Within PBE0-D3(BJ)//ωB97X-D3(BJ), the gas-phase dissociative ionization e⁻ + In(OMe)3 → In(OMe)2 + OCH3⁺ (rearranged) + 2 e⁻ (remark: not checked against measurements) is found to have a thermodynamic threshold (T = 0 K) of 9.93 eV. interstitial H in amorphous In-Ga oxide (In:Ga = 1:1) (charge +1, as a hydroxyl whose O is bonded to In at 2.16 Å, In at 2.36 Å, with the next O 2.2 Å from H) was studied in r2SCAN meta-GGA (remark: a learned potential made the glass; this method's wavenumbers just missed their lab check), where its O-H stretching frequency in the harmonic approximation equals 3572 1/cm, its r(O–H) equals 0.976 Å and its QTAIM charge of H equals 0.59 e. A free-standing 0.68 nm thick (110) film of Ir (Fm-3m) (5 atomic layers, with 9.5 H atoms/nm² adsorbed in an ordered layer on the top face) was studied in r2SCAN meta-GGA (remark: magnetic here, unlike the bulk, perhaps spuriously), where its vertical distance of hydrogen above the slab's uppermost atom equals 1.16 Å and its smallest H adatom–Ir nearest-neighbour separation equals 1.79 Å. Rh(C2H5)(PF3)2* dissociation into Rh(PF3)2* and C2H5* on the Al/Rh-terminated RhAl(110) surface was studied in r2SCAN+rVV10//rev-vdW-DF2 (remark: the same calculation in rev-vdW-DF2 missed its lab check), where its E_a from the adsorbed reactant equals 0.31 eV. gaseous ZrBr (name: zirconium monobromide) was studied in CCSD(T)//ωB97X-D3(BJ) (remark: not checked against measurements; a ground state's spin is unsure), where its IE_ad equals 6.45 eV, its vertical first electron affinity equals 1.29 eV and its EA (adiabatic) equals 1.35 eV. Within r2SCAN meta-GGA, a Zn atom (bonded to 4 O; to 5 O without the defect; 2.62 Å from the defect) at interstitial H (charge -1; as a hydroxyl; nearest metals Zn at 2.2 Å, In at 2.4 Å, Zn at 2.5 Å, In at 2.6 Å and Zn at 2.6 Å) in amorphous oxide of In and Zn in the atomic ratio 1:3 (remark: not checked against measurements; a learned potential made the glass; it may ionize in a larger cell; metals trap two of the electrons, and in HSE06 such forms are almost never as stable as charge +1; includes a lasting rearrangement of the glass; without the cell's charged background, about 0.2 eV higher per unit of positive charge; with the core hole its sign may differ) is found to have an initial-state Zn 1s core-level binding energy shift relative to the Zn average in the defect-free film of -0.01 eV and a change in the atom's initial-state Zn 1s binding energy on introducing the defect of 0.36 eV. Within r2SCAN+rVV10, the reaction Hf(NMe2)4 → C8H23HfN4* + H* (by C-H scission; Hf(NMe2)4 = tetrakis(dimethylamido)hafnium) at a full inhibitor layer of 1-hexyne (bound by BuCCH → C6H9* + ½ H2; 6.3 per nm²), less one molecule per cell, on bare Ru(0001) (1.57 nm² cell) (remark: not checked against measurements; from a constrained structure, not a true saddle) is found to have an apparent activation energy relative to the separated reactants of 3.19 eV, an energy barrier with respect to the adsorbed state of 3.79 eV and a ΔE‡ shift of the TS level by the inhibitor (inhibited − uninhibited, best site on each) of 6.76 eV. Within r2SCAN + spin-orbit coupling + Boltzmann transport with a constant relaxation time, BaRu2P2 (#139) (r2SCAN lattice parameters and atomic positions) (remark: the same calculation in r2SCAN missed its lab check on Hall coefficients for a constant mean free path) is found to have a weak-field ordinary Hall coefficient at 295 K with the magnetic field along the a axis of 4.47 ×10⁻¹⁰ m³/C, a low-field ordinary Hall coefficient R_H at 295 K for B ∥ c of -6.15 ×10⁻¹⁰ m³/C and a directionally averaged low-field Hall coefficient R_0 at T = 295 K of 0.928 ×10⁻¹⁰ m³/C. Within r2SCAN+rVV10//rev-vdW-DF2, CH2CHC adsorbed on Si-terminated PtSi(011) (axes b < a < c) (remark: the same calculation in rev-vdW-DF2 missed its lab check) is found to have a formation energy referenced to gas-phase CH4 and H2 of 3.91 eV. the gas-phase ion-pair formation e⁻ + Mo(NtBu)Br → MoBr⁻ + NtBu⁺ (rearranged) + e⁻ was studied in r2SCAN-D4//ωB97X-D3(BJ) (remark: not checked against measurements), where its thermodynamic threshold (T = 0 K) equals 9.12 eV. the aqueous cleavage of the Si-Si bond of SiH(SiH3)2-SiH3 (a cluster model of silicon) by HF with H3O⁺ (3 further explicit waters, etchant at 1 mol/L, its parts already together, associative path) was studied in PBE0-D3(BJ)/SMD//B3LYP-D4 (remark: this method missed its lab check), where its Δ‡G at 25 °C (greatest increase from the reactants or any preceding local minimum) equals 154.3 kJ/mol and its base-10 logarithm of the per-bond Eyring rate in s⁻¹ at 25 °C and a pre-associated etchant concentration of 1 mol L⁻¹ equals -14.2. An In atom (with a share of the trapped electrons; neighbours O at 2.13, 2.17, 2.29 and 2.42 Å; nearest metal Zn at 2.65 Å; 2.53 Å from the defect) at interstitial H (charge -1; as a hydroxyl; nearest metals In at 2.5 Å, Zn at 2.6 Å, In at 2.7 Å, In at 2.9 Å and In at 2.9 Å) in amorphous oxide of In and Zn in the atomic ratio 2:1 was studied in LAK on r2SCAN geometries (remark: such values missed their lab check, which had only other elements; a learned potential made the glass; it may ionize in a larger cell; metals trap two of the electrons, and in HSE06 such forms are almost never as stable as charge +1; includes a lasting rearrangement of the glass), where its ¹¹⁵In C_Q equals 310 MHz and its electric field gradient asymmetry parameter equals 0.88.